DFT results

formula & space group & case & functional & remark & result & expt. \\
\hline
CaYSe2 & R-3m & +3% biaxial strain in the (0001) plane & DFT-LDA & - & D(E) averaged from about 0.2 eV below to about 0.2 eV above E_F 0.386 states/eV per atom; mean Fermi speed 6.120 10⁵ m/s; strain energy E_s 13.96 meV per atom; direction-averaged in-plane stress σ_ip (positive for tension) 3.156 GPa & - \\
tin (Sn) & P6₃/mmc & - & r2SCAN meta-GGA & - & D(E) averaged from about 0.2 eV below to about 0.2 eV above E_F 0.026 states/eV per atom; polycrystalline shear modulus in the Voigt-Reuss-Hill approximation 25.54 GPa; polycrystalline Young's modulus (Hill) 64.05 GPa; elastic stiffness constant C11 80.21 GPa; elastic stiffness constant C12 28.22 GPa; elastic stiffness constant C13 20.88 GPa & Sn (β (tetragonal), I41/amd): shear modulus = 20.6 GPa; Sn (β, I41/amd): Young's modulus = 54 GPa \\
AlGeTe₃ & P2₁/m & - & BEEF-vdW & - & D(E) averaged from about 0.2 eV below to about 0.2 eV above E_F 0.374 states/eV per atom & - \\
MnFeCo3Ni3 & P4mm & - & GGA-PBEsol & - & D(E) averaged from about 0.2 eV below to about 0.2 eV above E_F 1.224 states/eV per atom; spin polarization near E_F -2.05 %; largest on-site spin moment 2.644 μB & - \\
Ag-Pt-Cu-Al compound AgPtCuAl₅ & P4mm & - & DFT-LDA & - & D(E) averaged from about 0.2 eV below to about 0.2 eV above E_F 0.299 states/eV per atom & - \\
BeCu₃O₄ (beryllium copper oxide) & P4̄3m & - & HSE03+SOC & - & D(E) averaged from about 0.2 eV below to about 0.2 eV above E_F 0.415 states/eV per atom & - \\
Hf8Zn & I4/mmm & at 2 GPa & GAM & - & D(E) averaged from about 0.2 eV below to about 0.2 eV above E_F 0.942 states/eV per atom & - \\
Fe-Co-Pt compound Fe₃Co₄Pt₃ & P3m1 & - & HSE06 hybrid DFT & - & D(E) averaged from about 0.2 eV below to about 0.2 eV above E_F 0.345 states/eV per atom; spin polarization near E_F -24.30 %; largest on-site spin moment 3.225 μB & - \\
Hf₆Bi₂P (hafnium bismuth phosphide) & P6̄2m & on the lattice of Ti6Bi2P & r2SCAN meta-GGA & - & D(E) averaged from about 0.2 eV below to about 0.2 eV above E_F 0.566 states/eV per atom & - \\
Sn5Si3 & P-4m2 & - & r2SCAN meta-GGA & - & D(E) averaged from about 0.2 eV below to about 0.2 eV above E_F 0.079 states/eV per atom; polycrystalline shear modulus in the Voigt-Reuss-Hill approximation 32.12 GPa; polycrystalline Young's modulus (Hill) 81.07 GPa; elastic stiffness constant C11 100.7 GPa; elastic stiffness constant C12 30.49 GPa; elastic stiffness constant C13 40.01 GPa & - \\
KDyTe2 & R-3m & - & r2SCAN meta-GGA & - & D(E) averaged from about 0.2 eV below to about 0.2 eV above E_F 1.178 states/eV per atom; mean Fermi speed 0.821 10⁵ m/s; spin polarization near E_F -86.58 %; largest on-site spin moment 4.788 μB & - \\
Ag-Zn-In compound AgZnIn₂ & R3̄m & +2.4% biaxial strain in the (0001) plane, other dimensions held & HSE06 hybrid DFT & doubtful: the k-mesh, or the interpolation on it, may be too coarse & D(E) averaged from about 0.2 eV below to about 0.2 eV above E_F 0.288 states/eV per atom; mean Fermi speed 10.49 10⁵ m/s & - \\
CuSn3 & Pm-3m & on the lattice of CuIn3 & SCAN & doubtful & D(E) averaged from about 0.2 eV below to about 0.2 eV above E_F 0.316 states/eV per atom; mean Fermi speed 10.09 10⁵ m/s & - \\
BaCu₂SnGe (barium copper tin germanide) & I4mm & -1.2% biaxial strain in the (001) plane & r2SCAN meta-GGA & - & D(E) averaged from about 0.2 eV below to about 0.2 eV above E_F 0.369 states/eV per atom; strain energy E_s 2.282 meV per atom; direction-averaged in-plane stress σ_ip (positive for tension) -1.387 GPa & - \\
V-Cr compound VCr₇ & I4/mmm & at 6 GPa & GGA-PBEsol & - & D(E) averaged from about 0.2 eV below to about 0.2 eV above E_F 0.589 states/eV per atom & - \\
NbHf₂S₃Te₃ & P3m1 & - & optB88-vdW & - & D(E) averaged from about 0.2 eV below to about 0.2 eV above E_F 0.500 states/eV per atom & - \\
Ag4InSn2Sb & Pmm2 & - & GGA-PBEsol & - & D(E) averaged from about 0.2 eV below to about 0.2 eV above E_F 0.349 states/eV per atom & - \\
Ti-Mo compound Ti₅Mo₂ & I4/mmm & - & GGA-PBEsol & - & D(E) averaged from about 0.2 eV below to about 0.2 eV above E_F 1.673 states/eV per atom & - \\
PdPtB (palladium platinum boride) & P2/m & +2.25% biaxial strain in the (001) plane & r2SCAN meta-GGA & - & D(E) averaged from about 0.2 eV below to about 0.2 eV above E_F 0.272 states/eV per atom; strain energy E_s 6.799 meV per atom; direction-averaged in-plane stress σ_ip (positive for tension) 3.325 GPa & - \\
ordered ScTiP₀.₅Sb₀.₅ & I4mm & - & HSE06 hybrid DFT & - & D(E) averaged from about 0.2 eV below to about 0.2 eV above E_F 0.636 states/eV per atom & - \\
PaAsTe & P4/nmm & - & GGA-PBEsol & - & D(E) averaged from about 0.2 eV below to about 0.2 eV above E_F 1.443 states/eV per atom; polycrystalline shear modulus in the Voigt-Reuss-Hill approximation 40.98 GPa; polycrystalline Young's modulus (Hill) 106.9 GPa; elastic stiffness constant C11 133.7 GPa; elastic stiffness constant C12 67.50 GPa; elastic stiffness constant C13 70.95 GPa & - \\
V₂AlN (vanadium aluminum nitride) & P6₃/mmc & on the lattice of Ti2AlN & HSEsol & - & D(E) averaged from about 0.2 eV below to about 0.2 eV above E_F 0.506 states/eV per atom & - \\
Sc-Nb-Ru-In compound ScNbRuIn & P4mm & -0.8% uniaxial strain along [100] & mTASK & - & D(E) averaged from about 0.2 eV below to about 0.2 eV above E_F 0.693 states/eV per atom; mean Fermi speed 2.617 10⁵ m/s & - \\
NbMn₂Te₆ (niobium manganese telluride) & C2/m & +1.6% biaxial strain in the (010) plane & r2SCAN+rVV10 & - & D(E) averaged from about 0.2 eV below to about 0.2 eV above E_F 0.601 states/eV per atom; spin polarization near E_F 6.12 %; largest on-site spin moment 3.400 μB & - \\
Ir-Cu compound Ir₅Cu & P4/mmm & - & GGA-PBEsol & - & D(E) averaged from about 0.2 eV below to about 0.2 eV above E_F 0.920 states/eV per atom; polycrystalline shear modulus in the Voigt-Reuss-Hill approximation 186.2 GPa; polycrystalline Young's modulus (Hill) 470.2 GPa; elastic stiffness constant C11 643.6 GPa; elastic stiffness constant C12 170.2 GPa; elastic stiffness constant C13 231.4 GPa & - \\
cubic perovskite NbSrO₃ & Pm3̄m & +1.6% biaxial strain in the (111) plane, other dimensions held & TM & - & D(E) averaged from about 0.2 eV below to about 0.2 eV above E_F 0.259 states/eV per atom; strain energy E_s 7.804 meV per atom; direction-averaged in-plane stress σ_ip (positive for tension) 6.082 GPa & - \\
Pu-Sn compound PuSn₃ & Pm3̄m & - & SCAN+rVV10 & not the ground state & D(E) averaged from about 0.2 eV below to about 0.2 eV above E_F 1.819 states/eV per atom; mean Fermi speed 1.718 10⁵ m/s; spin polarization near E_F 76.08 %; largest on-site spin moment 5.427 μB & - \\
CoAg₂SiTe₄ & I4̄2m & +0.8% biaxial strain in the (001) plane & mBEEF & - & D(E) averaged from about 0.2 eV below to about 0.2 eV above E_F 0.191 states/eV per atom; spin polarization near E_F -87.61 %; largest on-site spin moment 2.303 μB & - \\
Ta-W-Co compound TaWCo₆ & Pmm2 & +2% biaxial strain in the (001) plane, other dimensions held & HSE06 hybrid DFT & doubtful: the cells may be in different spin or electronic states, so their differences needn't come from the stated change & D(E) averaged from about 0.2 eV below to about 0.2 eV above E_F 0.347 states/eV per atom; spin polarization near E_F -2.91 %; largest on-site spin moment 1.858 μB & - \\
Ag-Zn-Bi compound AgZnBi & C2/m & +2.4% biaxial strain in the (010) plane & DFT-LDA & - & D(E) averaged from about 0.2 eV below to about 0.2 eV above E_F 0.269 states/eV per atom & - \\
MnMoFe₂As₄ (manganese molybdenum iron arsenide) & Pm & - & HSE06 hybrid DFT & - & D(E) averaged from about 0.2 eV below to about 0.2 eV above E_F 0.240 states/eV per atom; spin polarization near E_F 47.30 %; largest on-site spin moment 4.048 μB & - \\
HfGe2 & Cmcm & - & r2SCAN meta-GGA & - & D(E) averaged from about 0.2 eV below to about 0.2 eV above E_F 0.280 states/eV per atom & - \\